BH3 on Ru(0001) + 3.1 Me-amd/nm² precoverage (1.59 nm² cell, Me-amd: N,N'-dimethylacetamidinate) was studied in r2SCAN+rVV10//rev-vdW-DF2 (remark: the same calculation in rev-vdW-DF2 missed its lab check on clean surfaces), where its adsorption energy (negative values indicate binding) equals -2.90 eV. Within LAK on r2SCAN geometries, a metal with a share of the trapped electrons at an O vacancy holding one H (charge -1; with two electrons trapped on metals) in amorphous InGaZnO4 cooled from the melt at 270 K/ps (remark: such values missed their lab check; a learned potential made the glass; most sites may ionize in a larger cell; some sites include a lasting rearrangement of the glass; most sites are probably less stable than at charge +1) is found to have a mean abs(C_Q) of ⁷¹Ga for 7 sites with Ga as that atom of 18.3 MHz, a lowest gallium-71 quadrupolar coupling magnitude C_Q across 7 sites where the atom is gallium of 6.0 MHz, a max abs(C_Q) of ⁷¹Ga for 7 sites with Ga as that atom of 24.5 MHz and a standard deviation (1σ) of the magnitude of the ⁷¹Ga quadrupolar coupling constant C_Q over 7 sites where that atom is Ga of 6.0 MHz.